First-principles data

Compound	System	Theory	Remark	Result
amorphous indium zinc oxide with an atomic In:Zn ratio of 1:1	Zn atom (bonded to 4 O at 1.99 to 2.01 Å), defect-free, quenched sample 7	r²SCAN with semicore states	such values missed their lab check; a learned potential made the glass	⁶⁷Zn quadrupole coupling constant (C_Q) 10.2 MHz
ferroelectric Pca21-phase Hf0.5Zr0.5O2 with uncompensated V_O (1.56% of O sites)	(001) film at 0% biaxial strain, one quasi-random Hf16Zr16O63 cell, uniform polarization reversal with oxygen crossing the cation planes, through Pbcm	HSE06 on r²SCAN+rVV10 geometries	not checked against measurements	ferroelectric switching barrier 174.7 meV per formula unit
interstitial O near the interface of amorphous HfO2 on amorphous Al2O3	1.7 Å into the amorphous Al2O3 from interface 1, bonded to 2 Al + 1 Hf at charge +2, bonded to 3 Al at charge -2	TASK	one site in one model; a metastable level in HSE06; the glass itself may hold the carrier; includes a wider rearrangement of the stack; its depth differs with its charge; the same calculation in HSE06 missed its lab check	Fermi level above the amorphous HfO2 VBM at which charge states -1 and -2 have equal formation energy 0.84 eV
β-ZrF4(100) slab	ligand transfer F* + GaCl3 → Cl* + GaFCl2, which hands Cl to a top Zr atom (originally bonded to 6 F), 1.54 nm² cell	r²SCAN+rVV10	-	bond length of the newly formed Cl–Zr bond in the product state 2.32 Å
CH3C adsorbed on Al/Ru-terminated RuAl(110)	1.01 nm² cell	r²SCAN+rVV10//rev-vdW-DF2	not checked against measurements; the slab's lower magnetic state isn't used	average formation energy per adsorbate with respect to CH4 and H2 gases, 1.0 adsorbates/nm² 1.01 eV; average formation energy per adsorbate with respect to CH4 and H2 gases, 2.0 adsorbates/nm² 1.00 eV; average formation energy per adsorbate with respect to CH4 and H2 gases, 3.9 adsorbates/nm² 1.12 eV; average formation energy per adsorbate with respect to CH4 and H2 gases, 5.9 adsorbates/nm² 1.32 eV; average formation energy per adsorbate with respect to CH4 and H2 gases, 6.9 adsorbates/nm² 1.40 eV; average formation energy per adsorbate with respect to CH4 and H2 gases, 7.9 adsorbates/nm² 1.47 eV
F_O defect in a-In-Ga-Zn-O with a cation ratio of In:Ga:Zn = 2:1:1	charge +1, as a fluoride ion, with F bonded to Ga at 1.96 Å, Zn at 2.11 Å, In at 2.18 Å	r2SCAN	a learned potential made the glass	highest harmonic vibrational frequency of the defect atoms (host fixed) 395 cm⁻¹; Bader partial charge on that fluorine -0.79 e
amorphous In-Ga-Zn-O (In:Ga:Zn = 1:2:1)	O atom (bonded to 2 In and 2 Zn at 1.95 to 2.37 Å), defect-free, quenched sample 8	r²SCAN with semicore states	such values missed their lab check; a learned potential made the glass	¹⁷O NMR quadrupolar coupling parameter C_Q 4.10 MHz
AlN(10-10) (bare)	band of the antisymmetric C-H stretch of CH3 bonded to N (mixed with the C-H stretch of CH3 bonded to N; the 3rd highest in wavenumber of 3 such; 2 modes per cell) at the reacting site after the step Hf(NMe2)4 → Hf(NMe2)3* + NMe2*, 0.9 nm² cell	r²SCAN+rVV10	the product may have lower forms	intensity-weighted mean harmonic frequency 2950 cm⁻¹; anharmonic vibrational frequency in the Morse approximation 2820 cm⁻¹; harmonic band position after H → D exchange 2175 cm⁻¹
a free-standing (-111) film of 6 cation layers cut from monoclinic (P21/c) Hf0.5Zr0.5O2	Hf and Zr in alternate planes, with 2 H2O taken up on each face, doped with 1 Si for Hf per 44 Å² cell, dopants in the outermost cation layer at the face with the higher vacuum level before doping	PBEsol on r²SCAN+rVV10 geometries	not checked against measurements; includes a lasting rearrangement of the host; sensitive to the arrangement of H	Δ(ΔE_vac) on doping (higher minus lower vacuum-level face of the undoped film) -0.28 eV
oxidative addition Cu(acac)(g) + CH3OH(g) → CuH(CH3O)(acac)(g)	acac: acetylacetonate	ωB97X-D3(BJ)	a species has a lower, rearranged form	partial charge on the product's copper atom (Hirshfeld scheme) 0.59 e
gaseous Ti(CH3CH2O)F3	-	ωB97X-D3(BJ)	-	dipole moment 3.56 D
reaction [Au(CH2N5)(H2O)](aq) ⇌ [Au(CH2N5)(OH)]⁻(aq) + H⁺(aq)	ligand, in any protonation state: 5-aminotetrazolate	PBE0-D3(BJ)/SMD//B3LYP-D4 with 12 explicit outer waters	the same calculation in ωB97M-V/SMD missed its lab check; the method's mean absolute error on like measurements is 2.2 log units	pK_a at 25 °C 6.3